| Compound | Symmetry | Case | Method | Result |
|---|---|---|---|---|
| Hf2TiInC (hafnium titanium indium carbide) | P4/mmm | neutral titanium-on-indium antisite defect, 30-atom cell | r2SCAN | electronic density of states near the Fermi level (within about 0.4 eV) 0.637 states/eV per atom |
| Mg6YTi | P4/mmm | neutral Ti-on-Y antisite, 32-atom cell | HSE06 | electronic density of states near the Fermi level (within about 0.4 eV) 0.449 states/eV per atom; spin polarization near EF -16.94 %; M_tot per cell 11.2 μB; max. atomic spin moment ms 1.852 μB |
| Ti2CoNi2Si4 (titanium cobalt nickel silicide) | P-3m1 | - | r²SCAN-L | electronic density of states near the Fermi level (within about 0.4 eV) 0.487 states/eV per atom |
| In4GaAs3N2 | C2/m | - | SCAN+rVV10 | electronic density of states near the Fermi level (within about 0.4 eV) 0.327 states/eV per atom |